Simulation summary

When a vanadium atom occupying a Ti lattice site in rutile TiO2 (space group P4_2/mnm, tetragonal) (charge 0, spin 1/2, about C2v symmetry, nucleus: Ti with 6 O at 1.94 to 1.98 Å, 3.58 Å from the atom with the most spin, mean of 4 alike) is calculated with DD-PBE0 on HSE06 geometries (remark: not checked against measurements; its structure isn't quite that of the measured centre), the e²qQ/h of ⁴⁷Ti is -17.3 MHz.
We ran DD-PBE0 on HSE06 geometries on a Re atom occupying a Ti lattice site (Re_Ti) in antiferrodistortive SrTiO3 (charge +2, spin 1/2, about C1 symmetry, nucleus: Ti with 6 O at 1.89 to 2.01 Å, 3.95 Å from the atom with the most spin) (remark: not checked against measurements; some of the distortion may be the host's own) and found that its e²qQ/h of ⁴⁷Ti is 9.32 MHz.